Computed values

Calculations on Sr2SnS4 (P21/m, #11) with r2SCAN yield an enthalpy of formation of -1.59 eV/atom.